At the r2SCAN level, the 96 O atoms in low-density a-InGaZnO4 model with ρ = 5.24 g·cm⁻³ (defect-free, quenched sample 6) (remark: such values missed their lab check; a learned potential made the glass) shows an all-site mean magnitude of C_Q (e²qQ/h) for ¹⁷O of 3.96 MHz, a mean oxygen-17 quadrupolar coupling magnitude C_Q for the 61 atoms with 3 metal nearest neighbours of 4.72 MHz and a mean oxygen-17 quadrupolar coupling magnitude C_Q for the 35 atoms with 4 metal nearest neighbours of 2.65 MHz.